Relaxed structures from a DFT study of interstitial N at the threading mixed (a+c) dislocation in GaN (P63mc)

They can include metastable forms and reference structures, such as a clean host or a free molecule. Learned potentials proposed many of the starting structures, and made any amorphous part.

The defect in the dipole's cell (Ga336N337, net moment 1 μB), relaxed in r2SCAN:
673
Lattice="19.2073 -19.3712 2.4399 18.9034 19.3712 -3.2153 0 0 10.3674" pbc="T T T"
N 21.725 9.216 -1.77
N 16.987 11.978 -1.844
N 23.353 11.996 -1.784
N 20.193 11.981 -1.742
N 15.545 14.814 -1.727
N 18.765 14.762 -1.624
N 21.944 14.763 -1.619
Ga 28.05 7.465 -1.5
Ga 13.698 10.143 -1.54
Ga 15.304 7.281 -1.376
Ga 26.462 10.169 -1.366
N 20.635 17.538 -1.411
N 17.458 17.566 -1.41
Ga 16.915 10.102 -1.261
Ga 15.376 12.915 -1.275
Ga 24.926 7.428 -1.2
Ga 23.316 10.159 -1.173
Ga 24.953 12.919 -1.177
Ga 26.631 4.723 -1.13
Ga 18.559 7.345 -1.136
Ga 21.769 7.39 -1.083
Ga 20.133 10.129 -1.138
Ga 18.602 12.891 -1.103
Ga 21.796 12.907 -1.075
Ga 17.198 15.695 -0.953
Ga 20.338 4.616 -0.916
Ga 23.514 4.658 -0.944
Ga 20.389 15.674 -0.914
Ga 28.596 2.107 -0.841
Ga 32.154 1.236 -0.676
Ga 25.442 1.937 -0.714
Ga 19.086 18.453 -0.691
Ga 35.311 0.991 -0.636
Ga 19.133 1.829 -0.629
Ga 22.29 1.878 -0.645
Ga 30.269 -0.55 -0.512
Ga 27.315 -0.769 -0.378
Ga 24.191 -0.869 -0.348
N 7.076 4.642 -0.278
N 32.607 4.841 -0.337
Ga 12.846 0.541 -0.126
Ga 34.159 3.789 -0.128
N 10.352 4.575 -0.11
N 8.86 7.393 -0.065
Ga 9.879 0.843 0.035
Ga 6.729 0.915 0.045
Ga 3.562 0.923 0.06
N 10.524 10.192 0.093
N 31.415 -4.429 0.233
Ga 29.539 -3.611 0.232
N 12.121 7.318 0.222
Ga 16.795 -3.792 0.314
Ga 5.439 3.697 0.267
Ga 8.651 3.665 0.334
N 29.551 4.826 0.3
N 13.719 4.405 0.407
N 27.99 7.482 0.443
N 13.734 10.161 0.433
Ga 7.208 6.468 0.453
Ga 11.925 3.574 0.56
Ga 10.427 6.411 0.641
N 15.335 7.276 0.597
N 26.415 10.19 0.579
N 12.208 -4.763 0.729
Ga 31.208 4.133 0.709
N 24.901 7.424 0.746
N 16.931 10.111 0.704
N 15.392 12.943 0.688
Ga 15.405 -6.579 0.834
Ga 31.318 -6.352 0.751
N 26.601 4.698 0.812
N 18.573 7.327 0.826
N 20.127 10.134 0.819
N 23.29 10.171 0.777
N 24.905 12.951 0.772
N 10.649 -7.425 0.888
N 17.129 4.504 0.927
Ga 29.617 6.624 0.914
N 21.767 7.378 0.87
Ga 12.086 9.196 0.87
N 18.589 12.913 0.856
N 21.764 12.931 0.879
N 20.362 4.584 1.044
N 23.523 4.631 1.006
Ga 13.676 6.284 1.021
N 17.152 15.719 1.002
N 20.341 15.706 1.04
Ga 13.852 -9.257 1.076
N 33.495 -1.684 1.057
N 28.634 2.023 1.11
Ga 28.029 9.282 1.07
Ga 13.708 12.03 1.096
N 7.56 -7.381 1.241
Ga 13.851 -4.056 1.187
N 25.476 1.889 1.242
Ga 15.289 9.162 1.199
Ga 12.283 -6.576 1.338
N 9.232 -4.659 1.271
Ga 33.16 -3.573 1.294
N 35.344 1.014 1.326
N 32.219 1.302 1.276
N 16.005 1.64 1.35
N 19.16 1.785 1.329
N 22.32 1.842 1.311
Ga 26.515 6.54 1.316
Ga 24.892 9.253 1.346
N 19.03 18.488 1.265
N 30.278 -0.572 1.394
Ga 28.216 3.86 1.411
Ga 16.96 6.397 1.407
Ga 18.527 9.192 1.413
Ga 16.958 11.964 1.374
Ga 15.471 14.78 1.42
Ga 10.698 -9.229 1.504
N 6.172 -4.604 1.504
Ga 20.2 6.452 1.549
Ga 23.382 6.487 1.518
Ga 21.732 9.226 1.461
Ga 20.177 11.973 1.484
Ga 23.356 11.994 1.45
N 11.201 -1.98 1.565
N 21.068 -0.957 1.647
N 24.218 -0.912 1.604
N 27.339 -0.834 1.568
Ga 15.602 3.512 1.585
Ga 18.729 14.742 1.586
Ga 21.922 14.748 1.608
N 8.06 -1.844 1.689
N 14.76 -1.36 1.702
N 17.896 -1.051 1.716
Ga 18.81 3.656 1.741
Ga 25.143 3.751 1.67
Ga 9.173 -6.499 1.785
N 4.899 -1.828 1.77
Ga 35.143 -0.86 1.784
N 12.828 0.573 1.804
Ga 21.999 3.707 1.761
N 34.148 3.856 1.808
Ga 17.415 17.536 1.817
Ga 20.599 17.517 1.815
Ga 10.836 -3.819 1.853
N 23.024 -3.703 1.921
N 26.22 -3.666 1.932
Ga 32.094 -0.597 1.87
Ga 27.139 1.062 1.944
N 19.873 -3.742 2.01
N 3.587 0.945 2.016
N 6.753 0.944 2
N 9.894 0.887 1.986
Ga 23.954 0.965 2.023
Ga 30.333 1.473 1.956
N 23.066 -14.723 2.126
Ga 7.777 -3.704 2.141
N 29.464 -3.562 2.15
Ga 17.663 0.835 2.099
Ga 20.796 0.919 2.066
Ga 33.828 2.009 2.097
N 19.898 -14.719 2.194
N 24.828 -11.966 2.249
N 21.628 -6.481 2.178
N 24.82 -6.455 2.151
Ga 14.649 0.581 2.248
N 5.466 3.721 2.225
N 21.632 -11.976 2.269
N 23.273 -9.221 2.252
N 26.489 -9.198 2.309
N 28.06 -6.409 2.295
N 16.773 -3.874 2.251
Ga 4.648 -3.688 2.266
Ga 25.847 -1.779 2.329
Ga 28.998 -1.663 2.284
N 8.683 3.702 2.297
N 16.784 -14.653 2.388
N 18.48 -11.962 2.434
N 20.1 -9.241 2.356
N 18.482 -6.528 2.369
Ga 19.545 -1.878 2.429
Ga 22.697 -1.832 2.361
Ga 12.877 -1.398 2.407
Ga 9.706 -0.999 2.389
N 7.231 6.488 2.413
Ga 19.594 -18.444 2.535
Ga 16.386 -2.03 2.529
Ga 3.35 -0.92 2.502
Ga 6.523 -0.927 2.459
N 11.959 3.6 2.519
N 31.09 3.736 2.513
N 16.95 -9.241 2.621
Ga 24.651 -4.578 2.636
N 10.464 6.432 2.608
Ga 21.471 -15.682 2.729
N 31.357 -6.364 2.698
Ga 21.486 -4.617 2.675
Ga 27.874 -4.508 2.732
Ga 11.56 1.703 2.717
Ga 2.035 1.848 2.742
Ga 8.381 1.82 2.729
Ga 5.206 1.853 2.718
Ga 18.332 -15.671 2.841
N 15.353 -11.909 2.757
Ga 23.239 -7.367 2.831
N 15.347 -6.55 2.773
N 29.566 6.521 2.85
N 12.119 9.197 2.843
Ga 20.062 -12.916 2.943
Ga 23.222 -12.906 2.852
Ga 21.699 -10.15 2.934
Ga 24.875 -10.124 2.904
Ga 20.092 -7.405 2.945
Ga 26.441 -7.329 2.882
Ga 18.389 -4.676 2.853
Ga 7.095 4.615 2.944
Ga 32.681 4.685 2.892
Ga 28.083 -10.119 3.031
N 13.796 -9.227 3.017
N 13.731 -3.769 3.005
N 13.736 6.299 2.999
N 27.984 9.239 3.01
Ga 18.557 -10.158 3.119
Ga 29.679 -7.295 3.138
Ga 10.357 4.533 3.103
N 13.711 12.084 3.067
Ga 16.939 -12.88 3.181
N 12.211 -11.879 3.214
Ga 16.975 -7.429 3.236
Ga 8.847 7.377 3.153
N 15.314 9.173 3.17
N 12.221 -6.517 3.277
Ga 15.32 -4.714 3.329
Ga 31.343 -4.501 3.33
N 33.11 -3.583 3.252
N 28.12 3.762 3.345
N 26.461 6.495 3.259
N 24.865 9.236 3.292
Ga 10.483 10.187 3.307
N 16.982 11.977 3.339
N 10.643 -9.195 3.446
N 16.983 6.382 3.372
Ga 12.081 7.297 3.432
N 18.541 9.189 3.373
N 21.725 9.217 3.414
N 20.191 11.982 3.441
N 23.353 11.996 3.4
N 15.589 14.793 3.4
Ga 15.426 -10.126 3.454
N 15.537 3.525 3.523
N 20.19 6.429 3.506
N 23.348 6.457 3.468
N 18.781 14.763 3.548
Ga 13.851 -12.763 3.619
N 25.075 3.701 3.616
Ga 13.756 4.418 3.643
Ga 29.76 4.717 3.56
Ga 13.679 10.166 3.637
N 21.948 14.764 3.562
Ga 13.846 -7.436 3.675
N 9.112 -6.456 3.728
N 35.072 -0.844 3.737
N 18.767 3.627 3.699
N 21.949 3.665 3.714
Ga 28.068 7.439 3.688
N 10.739 -3.733 3.788
N 32.067 -0.577 3.81
Ga 15.299 7.288 3.806
Ga 26.469 10.159 3.819
N 20.619 17.544 3.773
N 17.412 17.589 3.782
Ga 12.273 -10.095 3.878
N 27.048 1.006 3.899
N 30.225 1.319 3.868
Ga 16.911 10.102 3.921
Ga 15.367 12.908 3.898
Ga 12.356 -4.72 3.975
N 17.612 0.794 4.048
N 20.738 0.869 4.019
N 23.883 0.911 3.977
N 33.829 2.087 4.037
Ga 18.558 7.346 4.047
Ga 24.93 7.427 3.985
Ga 20.132 10.129 4.045
Ga 23.317 10.159 4.011
Ga 24.956 12.915 4.007
Ga 10.716 -7.409 4.134
N 7.708 -3.653 4.086
Ga 17.083 4.557 4.139
Ga 26.639 4.725 4.056
Ga 21.769 7.39 4.1
Ga 18.601 12.891 4.079
Ga 21.796 12.907 4.108
N 4.591 -3.648 4.217
Ga 33.409 -1.772 4.249
N 28.911 -1.716 4.238
N 14.611 0.554 4.181
Ga 23.515 4.659 4.238
Ga 17.259 15.707 4.232
N 22.638 -1.885 4.314
N 25.785 -1.837 4.282
N 12.82 -1.32 4.342
N 9.646 -0.946 4.349
Ga 20.338 4.617 4.268
Ga 20.402 15.677 4.269
N 19.49 -1.934 4.383
N 6.462 -0.88 4.414
Ga 28.572 2.101 4.361
N 19.62 -18.422 4.493
Ga 7.587 -7.383 4.484
Ga 9.261 -4.686 4.516
N 16.381 -2.11 4.48
N 3.294 -0.881 4.457
Ga 32.145 1.305 4.476
Ga 22.284 1.878 4.538
Ga 25.431 1.94 4.461
Ga 19.069 18.462 4.493
N 21.428 -4.66 4.627
N 24.606 -4.614 4.598
Ga 30.291 -0.495 4.612
Ga 35.293 0.973 4.551
Ga 15.98 1.717 4.572
Ga 19.13 1.83 4.554
N 21.492 -15.661 4.683
Ga 6.165 -4.619 4.74
N 27.816 -4.542 4.701
N 11.495 1.788 4.675
N 1.983 1.886 4.697
N 5.16 1.893 4.674
N 8.34 1.87 4.686
N 18.344 -15.647 4.79
N 23.233 -12.889 4.807
N 23.218 -7.384 4.786
N 26.443 -7.34 4.846
N 18.308 -4.736 4.798
Ga 11.148 -2.068 4.799
Ga 24.182 -0.87 4.83
Ga 27.288 -0.756 4.762
N 32.558 4.784 4.819
N 20.058 -12.901 4.892
N 21.686 -10.148 4.885
N 24.882 -10.119 4.863
N 20.046 -7.426 4.893
Ga 8.027 -1.879 4.916
Ga 14.728 -1.281 4.94
Ga 17.872 -0.99 4.939
Ga 21.038 -0.916 4.874
N 7.076 4.645 4.907
N 28.105 -10.12 4.997
Ga 4.868 -1.85 4.998
N 16.913 -12.861 5.122
N 18.522 -10.159 5.064
N 29.693 -7.316 5.108
Ga 12.845 0.542 5.058
Ga 34.159 3.804 5.058
N 10.351 4.578 5.074
N 8.864 7.402 5.121
Ga 18.076 -17.507 5.25
N 16.905 -7.465 5.178
N 31.018 -4.457 5.175
Ga 19.852 -3.704 5.244
Ga 22.986 -3.668 5.151
Ga 26.157 -3.612 5.163
Ga 29.356 -3.467 5.159
Ga 9.878 0.844 5.218
Ga 3.558 0.922 5.245
Ga 6.726 0.916 5.229
N 15.201 -4.808 5.267
N 10.536 10.216 5.282
Ga 19.949 -14.755 5.43
Ga 23.101 -14.75 5.356
N 15.365 -10.153 5.395
Ga 21.622 -6.457 5.41
Ga 24.796 -6.425 5.375
N 12.122 7.323 5.406
Ga 21.66 -11.989 5.502
Ga 24.838 -11.975 5.475
Ga 23.277 -9.212 5.482
Ga 26.475 -9.189 5.53
Ga 28.019 -6.367 5.504
Ga 16.79 -3.794 5.499
Ga 5.439 3.698 5.451
Ga 8.65 3.667 5.518
N 29.68 4.705 5.495
Ga 16.852 -14.71 5.622
N 13.773 -12.836 5.551
Ga 20.122 -9.235 5.593
N 13.77 -7.474 5.615
Ga 18.498 -6.505 5.61
N 13.717 4.406 5.59
Ga 7.21 6.473 5.637
N 28.024 7.441 5.624
N 13.744 10.16 5.61
Ga 18.526 -11.985 5.673
Ga 11.924 3.575 5.744
N 12.211 -10.134 5.816
Ga 10.428 6.414 5.825
N 15.336 7.274 5.779
N 26.429 10.174 5.762
Ga 16.99 -9.262 5.864
Ga 31.234 -6.256 5.897
N 12.206 -4.767 5.912
N 24.912 7.417 5.931
N 16.937 10.106 5.886
N 15.424 12.95 5.868
Ga 15.407 -11.967 6.009
Ga 15.402 -6.584 6.019
Ga 31.299 3.801 5.992
N 26.628 4.689 5.997
N 18.575 7.325 6.01
N 20.132 10.131 6.002
N 23.296 10.166 5.961
N 18.603 12.912 6.039
N 24.913 12.945 5.955
N 10.65 -7.434 6.073
N 17.129 4.504 6.11
Ga 29.657 6.533 6.073
N 21.77 7.378 6.054
Ga 12.092 9.201 6.052
N 21.772 12.928 6.062
N 33.409 -1.693 6.227
N 20.363 4.584 6.227
N 23.525 4.635 6.188
Ga 13.677 6.285 6.205
Ga 28.044 9.251 6.247
N 17.228 15.724 6.187
N 20.37 15.708 6.223
Ga 13.85 -9.267 6.262
N 31.996 1.901 6.272
N 28.62 1.993 6.314
Ga 13.742 12.018 6.267
N 7.562 -7.388 6.426
Ga 13.848 -4.06 6.372
N 25.444 1.909 6.417
Ga 15.295 9.158 6.381
N 19.055 18.496 6.446
Ga 12.286 -11.932 6.463
Ga 12.282 -6.581 6.522
N 9.232 -4.663 6.455
N 30.268 -0.491 6.541
N 35.253 1.054 6.516
N 16.004 1.64 6.533
N 19.156 1.785 6.512
N 22.31 1.844 6.494
Ga 26.532 6.532 6.499
Ga 24.9 9.248 6.529
Ga 28.257 3.843 6.585
Ga 16.961 6.395 6.59
Ga 18.532 9.188 6.597
Ga 21.736 9.224 6.645
Ga 16.976 11.954 6.557
Ga 23.362 11.99 6.633
Ga 10.704 -9.239 6.691
N 6.174 -4.606 6.687
Ga 33.5 -3.513 6.654
N 11.2 -1.981 6.749
N 27.233 -0.758 6.703
Ga 20.202 6.451 6.733
Ga 23.386 6.489 6.701
Ga 20.187 11.969 6.668
Ga 15.62 14.75 6.694
N 21.061 -0.956 6.831
N 24.197 -0.907 6.785
Ga 15.604 3.511 6.77
Ga 18.778 14.736 6.785
Ga 21.939 14.745 6.795
N 8.058 -1.845 6.873
N 14.758 -1.361 6.886
N 17.893 -1.052 6.9
Ga 18.811 3.656 6.924
Ga 22.001 3.709 6.944
Ga 25.147 3.765 6.852
Ga 9.175 -6.503 6.968
Ga 10.836 -3.821 7.036
N 4.894 -1.827 6.954
Ga 35.076 -0.812 6.959
N 12.827 0.573 6.988
N 34.134 3.913 7.006
Ga 17.453 17.544 6.998
Ga 20.616 17.518 7
N 23.03 -3.701 7.109
N 26.24 -3.64 7.134
Ga 27.088 1.117 7.134
Ga 30.338 1.384 7.148
N 18.022 -17.467 7.206
N 19.874 -3.743 7.195
N 29.37 -3.324 7.163
Ga 31.743 -1.375 7.248
N 3.576 0.947 7.2
N 6.749 0.944 7.184
N 9.892 0.886 7.17
Ga 23.94 0.972 7.208
N 23.066 -14.722 7.311
N 24.829 -6.445 7.334
Ga 7.778 -3.705 7.324
Ga 17.661 0.834 7.283
Ga 20.79 0.919 7.251
Ga 33.713 2.076 7.263
N 19.897 -14.721 7.379
N 24.831 -11.961 7.434
N 23.277 -9.217 7.437
N 21.631 -6.481 7.362
N 16.772 -3.876 7.435
Ga 4.652 -3.688 7.449
Ga 28.843 -1.434 7.438
Ga 14.648 0.58 7.432
N 5.464 3.722 7.409
N 21.633 -11.975 7.453
N 20.1 -9.241 7.54
N 26.499 -9.182 7.493
N 28.089 -6.363 7.477
Ga 22.686 -1.83 7.547
Ga 25.815 -1.761 7.526
N 8.682 3.702 7.481
N 16.787 -14.651 7.565
N 18.479 -11.963 7.617
N 18.48 -6.531 7.553
N 30.652 -3.212 7.645
Ga 19.541 -1.879 7.613
Ga 12.877 -1.399 7.59
Ga 9.706 -1 7.573
Ga 6.521 -0.927 7.642
N 7.233 6.491 7.597
Ga 19.587 -18.45 7.721
Ga 16.385 -2.032 7.713
Ga 3.345 -0.918 7.685
N 11.958 3.599 7.702
N 16.944 -9.248 7.805
Ga 24.665 -4.571 7.824
N 10.465 6.432 7.792
Ga 21.469 -15.682 7.913
N 15.339 -11.929 7.947
N 31.407 -6.302 7.904
Ga 21.49 -4.617 7.86
Ga 27.904 -4.475 7.935
Ga 11.559 1.702 7.9
Ga 8.379 1.82 7.913
Ga 2.021 1.85 7.925
Ga 5.201 1.853 7.901
N 31.067 3.864 7.868
Ga 18.328 -15.676 8.023
Ga 23.223 -12.903 8.036
Ga 23.246 -7.362 8.014
N 15.345 -6.554 7.957
Ga 18.389 -4.678 8.036
N 29.541 6.577 8.014
N 12.129 9.193 8.025
Ga 20.061 -12.916 8.126
Ga 21.701 -10.148 8.117
Ga 24.882 -10.116 8.087
Ga 20.094 -7.405 8.128
Ga 26.46 -7.31 8.06
Ga 7.095 4.616 8.127
Ga 32.659 4.773 8.088
Ga 28.092 -10.106 8.215
N 13.791 -9.234 8.201
N 13.731 -3.772 8.189
N 13.739 6.296 8.183
N 27.975 9.257 8.189
N 13.762 12.038 8.239
Ga 18.556 -10.158 8.302
Ga 29.719 -7.262 8.317
Ga 10.357 4.532 8.287
Ga 8.85 7.379 8.335
Ga 16.938 -12.88 8.366
N 12.211 -11.893 8.396
Ga 16.973 -7.434 8.419
N 26.458 6.496 8.444
N 15.326 9.159 8.353
N 12.22 -6.521 8.461
Ga 15.32 -4.718 8.513
N 33.35 -3.549 8.539
N 28.11 3.759 8.524
N 24.863 9.237 8.476
Ga 10.498 10.184 8.49
Ga 15.417 -10.141 8.636
N 10.646 -9.204 8.63
N 16.987 6.377 8.556
Ga 12.083 7.293 8.616
N 18.543 9.188 8.558
Ga 31.655 -4.513 8.697
N 15.539 3.523 8.707
Ga 29.697 4.799 8.734
N 20.19 6.428 8.689
N 23.346 6.456 8.652
Ga 13.825 -12.83 8.782
N 25.071 3.698 8.799
Ga 13.757 4.416 8.827
Ga 13.844 -7.443 8.858
N 9.114 -6.46 8.911
N 35.126 -0.809 8.905
N 18.769 3.625 8.882
N 21.949 3.665 8.898
N 10.741 -3.735 8.971
N 32.048 -0.678 9.004
Ga 12.273 -10.114 9.063
N 27.062 1.007 9.093
N 30.265 1.29 9.088
Ga 12.356 -4.724 9.158
N 17.615 0.794 9.232
N 20.743 0.869 9.203
N 23.892 0.912 9.163
N 33.795 2.074 9.221
Ga 10.717 -7.417 9.316
N 7.713 -3.655 9.269
Ga 17.086 4.554 9.324
N 4.603 -3.65 9.4
N 28.89 -1.714 9.373
N 14.612 0.554 9.364
N 22.647 -1.884 9.5
N 25.8 -1.829 9.477
Ga 33.522 -1.706 9.492
N 12.822 -1.322 9.525
N 9.648 -0.947 9.532
N 19.495 -1.932 9.567
N 3.305 -0.88 9.639
N 6.468 -0.881 9.597
N 19.589 -18.413 9.679
Ga 7.594 -7.394 9.665
Ga 9.265 -4.69 9.699
N 16.384 -2.108 9.663
N 21.445 -4.657 9.811
N 24.649 -4.609 9.782
Ga 15.982 1.716 9.756
N 21.487 -15.66 9.867
Ga 6.173 -4.624 9.923
N 27.957 -4.538 9.895
N 11.497 1.787 9.858
N 1.988 1.888 9.879
N 5.163 1.892 9.856
N 8.342 1.868 9.869
N 18.332 -15.639 9.973
N 23.234 -12.888 9.99
N 24.888 -10.116 10.045
N 23.228 -7.379 9.969
N 26.461 -7.333 10.024
N 18.316 -4.732 9.981
Ga 11.15 -2.07 9.983
N 20.059 -12.899 10.076
N 21.69 -10.146 10.068
N 20.053 -7.422 10.076
Ga 8.031 -1.88 10.099
Ga 14.731 -1.28 10.123
Ga 17.876 -0.99 10.123
Ga 21.043 -0.916 10.059
N 18.527 -10.152 10.247
N 28.115 -10.111 10.18
Ga 4.876 -1.851 10.182
N 16.919 -12.845 10.308
N 29.741 -7.292 10.288
Ga 23.009 -3.667 10.333
Ga 26.216 -3.609 10.345
Ga 18.036 -17.493 10.43
N 16.91 -7.456 10.361
Ga 19.862 -3.702 10.426
Ga 23.099 -14.749 10.539
N 15.205 -4.804 10.45
Ga 19.943 -14.754 10.612
N 15.372 -10.132 10.576
Ga 21.63 -6.455 10.594
Ga 24.809 -6.423 10.561
N 13.777 -12.78 10.725
Ga 21.662 -11.987 10.685
Ga 24.839 -11.974 10.659
Ga 23.281 -9.209 10.666
Ga 26.48 -9.188 10.714
Ga 28.041 -6.389 10.699
Ga 16.848 -14.692 10.812
Ga 20.127 -9.231 10.776
N 13.773 -7.466 10.798
Ga 18.504 -6.5 10.793
Ga 18.532 -11.978 10.857
N 12.209 -10.113 11.002
Ga 16.997 -9.251 11.046
Ga 15.414 -11.942 11.18
Ga 12.273 -11.91 11.636
N 18.029 -17.454 12.383
